{"formula": "Ga2GeN4Zn", "sg": "I-42m, No. 121", "xc": "DFT-PBEsol", "a-axis lattice constant [Å]": 4.519, "c lattice constant [Å]": 8.876, "volumetric mass density [g cm⁻³]": 6.109, "mean nearest-neighbour (NN) spacing [Å]": 1.907}
{"formula": "CdPb2SSe2", "sg": "I4mm, No. 107", "case": "+1.6% biaxial strain parallel to (001)", "xc": "DFT-r2SCAN", "a-axis lattice constant [Å]": 4.315, "c lattice constant [Å]": 17.59, "volumetric mass density [g cm⁻³]": 7.271, "mean nearest-neighbour (NN) spacing [Å]": 2.770, "minimum first-shell distance around Pb [Å]": 2.856, "maximum distance from Pb to its first-shell neighbors [Å]": 3.258}
{"formula": "Ba2O8Si3", "sg": "P21, No. 4", "case": "+1.5% biaxial strain parallel to (001)", "xc": "DFT-r2SCAN", "a-axis lattice constant [Å]": 12.66, "b lattice parameter [Å]": 4.763, "c lattice constant [Å]": 13.84, "volumetric mass density [g cm⁻³]": 3.884, "mean nearest-neighbour (NN) spacing [Å]": 1.776, "minimum first-shell distance around O [Å]": 1.580, "expt.": "unstrained Ba2O8Si3 (amorphous): density 3.998 g/cm³"}
{"formula": "Ga3In3PSb5", "sg": "Pmm2, No. 25", "xc": "DFT-r2SCAN", "a-axis lattice constant [Å]": 5.553, "b lattice parameter [Å]": 5.604, "c lattice constant [Å]": 9.406, "volumetric mass density [g cm⁻³]": 6.770, "mean nearest-neighbour (NN) spacing [Å]": 2.858, "minimum first-shell distance around Sb [Å]": 2.791}